1. trigonal SnZrS$_2$Se$_2$ (P3m1, no. 156): optB88-vdW formation enthalpy -0.77 eV atom⁻¹
2. tetragonal Rb$_2$BaZnF$_6$ (P4/mmm, no. 123): DFT (LDA) formation enthalpy -3.14 eV atom⁻¹
3. rhombohedral Al$_6$C$_3$N$_2$ (R-3m, no. 166): DFT-PBE formation enthalpy -0.52 eV atom⁻¹
4. trigonal HfPtSe$_4$ (P-3m1, no. 164): r2SCAN+rVV10 (remark: doubtful: it includes the strain energy of another functional's geometry) formation enthalpy -0.99 eV atom⁻¹
5. hexagonal W$_2$MoN$_3$ (P-6m2, no. 187): SevenNet-l3i5 (machine-learned potential) formation enthalpy -0.19 eV atom⁻¹
6. hexagonal CsK$_2$V$_2$F$_9$ (P6$_3$/mmc, no. 194): PBE+U formation enthalpy -3.17 eV atom⁻¹
7. orthorhombic Ag$_{12}$Sn$_3$Sb (Pmm2, no. 25): DFT-PBE formation enthalpy -0.01 eV atom⁻¹
8. TiSnSe4 (Imma): MACE-MPA-0 (machine-learned potential) formation enthalpy -0.70 eV atom⁻¹
9. AgLiBeS2 (I-4m2): PET-OMat-S (machine-learned potential) formation enthalpy -0.56 eV atom⁻¹
10. HgZnTe2 (R-3m): DFT-PBEsol formation enthalpy -0.10 eV atom⁻¹
11. orthorhombic Pb$_3$SnTi$_2$O$_9$ (Cmmm, no. 65): DFT (LDA) formation enthalpy -2.36 eV atom⁻¹
12. trigonal TiZrCrN$_3$ (P3m1, no. 156): DFT-PBE formation enthalpy -1.24 eV atom⁻¹
13. orthorhombic GeSi$_8$C (Imm2, no. 44): DFT (LDA) formation enthalpy 0.19 eV atom⁻¹
14. BiPS$_3$, nanosheet: PBE+D3(BJ) (remark: doubtful: it includes the strain energy of another functional's geometry) formation enthalpy -0.16 eV atom⁻¹
15. monoclinic TaNbS$_5$ (Pm, no. 6): DFT-PBE formation enthalpy -0.61 eV atom⁻¹
16. orthorhombic CuInSn$_2$O$_6$ (Amm2, no. 38): TPSS (remark: doubtful: it includes the strain energy of another functional's geometry) formation enthalpy -1.13 eV atom⁻¹
17. tetragonal Pb$_2$SnTiO$_6$ (P4/mmm, no. 123): MACE-MPA-0+D3(BJ) (machine-learned potential) formation enthalpy -2.05 eV atom⁻¹
18. CdHgAsCl (P3m1): PET-MAD-S 1.6 (machine-learned potential) (remark: doubtful: it includes the strain energy of another functional's geometry) formation enthalpy -0.41 eV atom⁻¹
19. monoclinic LiNbSe$_3$ (C2/c, no. 15): PET-MAD-S 1.6 (machine-learned potential) formation enthalpy -0.90 eV atom⁻¹
20. AlB2-type NbB$_2$ (P6/mmm, no. 191): RPBE (remark: doubtful: it includes the strain energy of another functional's geometry) formation enthalpy -0.72 eV atom⁻¹ [experimental value: formation enthalpy = -251 kJ/mol (298 K)]
21. orthorhombic In$_2$AlAs$_2$Sb (Imm2, no. 44): PET-OMat-S (machine-learned potential) formation enthalpy -0.22 eV atom⁻¹
22. hexagonal TiPdGe (P-62m, no. 189): MACE-MPA-0 (machine-learned potential) formation enthalpy -0.68 eV atom⁻¹
23. InSc3O6 (Cm): LAK (remark: doubtful: it includes the strain energy of another functional's geometry) formation enthalpy -3.35 eV atom⁻¹
24. MgLiSn (F-43m): DFT-PBE formation enthalpy -0.11 eV atom⁻¹